Computed values

Q: What does revPBE give for Ruddlesden-Popper Mo2Sr3O7?
A: The electronic DOS in a window of about ±0.4 eV centered on the Fermi energy is 0.385 states/eV per atom.

Q: What does DFT-r2SCAN give for hexagonal tungsten bronze W3NaO9 (space group #191)?
A: The electronic DOS in a window of about ±0.4 eV centered on the Fermi energy is 0.133 states/eV per atom.

Q: What does DFT-r2SCAN give for Ta5Ge3 (space group #140) (under biaxial strain of +0.5% in the (001) plane)?
A: The electronic DOS in a window of about ±0.4 eV centered on the Fermi energy is 0.351 states/eV per atom, the E_strain is 0.977 meV per atom and the mean in-plane stress (negative in compression) is 1.920 GPa.

Q: What does DFT-PBE give for TaP4 (space group #123) (remark: doubtful)?
A: The electronic DOS in a window of about ±0.4 eV centered on the Fermi energy is 0.370 states/eV per atom.

Task: estimate the DFT-PBEsol result for Sr4RhSbO8 (space group C2/m) (+2.25% uniaxial strain along [010]) (remark: doubtful).
Answer: electronic DOS in a window of about ±0.4 eV centered on the Fermi energy 0.137 states/eV per atom

Task: estimate the rev-vdW-DF2 result for HfNb2N3 (space group P2/m) (at 15 GPa).
Answer: electronic DOS in a window of about ±0.4 eV centered on the Fermi energy 0.386 states/eV per atom

Task: estimate the DFT-PBE result for TaSbSe5 (space group #65) (pressurized to 20 GPa).
Answer: electronic DOS in a window of about ±0.4 eV centered on the Fermi energy 0.640 states/eV per atom

Task: estimate the DFT-r2SCAN result for Ir2PtCuAl8 (space group C222).
Answer: electronic DOS in a window of about ±0.4 eV centered on the Fermi energy 0.393 states/eV per atom